We ran PBEsol on HSE06 geometries on the F-Mg pair (F_O–Mg_Ti) in tetragonal strontium titanium oxide (I4/mcm) (charge 0, spin 1/2, on the O site with 4 Sr and 2 Ti at a mean 2.49 Å, about C1 symmetry, nucleus: F with 1 Mg at 2.02 Å, 1 Ti at 2.13 Å and 2 Sr at 2.63 Å, part of the defect, 2.84 Å from the atom with the most spin) (remark: this charge is never the stable one; some of the distortion may be the host's own) and found that its net spin within the atom's Voronoi cell is -0.001 electrons.
When the La-S pair (La_Hf–S_O) in monoclinic hafnium dioxide (charge 0, spin 1/2, on the O site with 3 Hf at a mean 2.08 Å, about C1 symmetry, nucleus: O with 3 Hf at 2.10 to 2.15 Å, 2.55 Å from the atom with the most spin) is calculated with r2SCAN on HSE06 geometries (remark: this charge is never the stable one), the net spin within the atom's Voronoi cell is 0.046 electrons.
When interstitial W in zinc-blende GaAs (F-43m) (charge +3, spin 3/2, about Td symmetry, nucleus: Ga with 4 As at 2.44 to 2.47 Å, 6.23 Å from the atom with the most spin, mean of 12 alike) is calculated with DD-PBE0 on HSE06 geometries, the net spin within the atom's Voronoi cell is 0.002 electrons.
We ran PBEsol on HSE06 geometries on a Mn atom occupying a Zr lattice site in baddeleyite (zirconium oxide) (charge +2, spin 1/2, about C1 symmetry, nucleus: Mn with 6 O at 1.84 to 2.00 Å, part of the defect and with the most spin) (remark: the ground state is unsure; may be spin-contaminated) and found that its net spin within the atom's Voronoi cell is 2.551 electrons.